Computed values

* α-cristobalite SiO$_{2}$(101) slab bearing 4.9 single silanols (≡Si-OH) per square nanometer of surface, band of the Si-O stretch of O bonded to Hf and Si (mixed with the Hf-O stretch of O bonded to Hf and Si; motion of the slab's own bonds; one mode per cell) at the reacting site after the step O-HfCl3* + HCOOH → O-HfCl2(O2CH)* + HCl (earlier: HfCl4 binds at O-H and loses Cl as HCl), 1.6 nm² cell: rev-vdW-DF2 (remark: such values missed their lab check in r2SCAN+rVV10; the product may have lower forms) harmonic frequency ω 997 1/cm